a mean-field microkinetic model on r2SCAN+rVV10//rev-vdW-DF2 (worse than guessing on published processes) run on thermal ALD of TaN on N-terminated ε-TaN(10-11) from Ta(N(CH3)2)5, then N2H4, doses: 10 Pa for 2 s then 100 Pa for 10 s, with 5 s purges (remark: this model missed its lab check; the model lacks some of a nitride's states, so a lack of growth may be false; the model has no sink for the precursor's carbon, so any that stays limits growth; no growth of TaN; that may be false, as this functional puts deposition too far uphill) finished: net N gain per ALD cycle at a substrate temperature of 100 °C = 0.00 atoms/nm², net Ta gain per ALD cycle at a substrate temperature of 100 °C = 0.00 atoms/nm²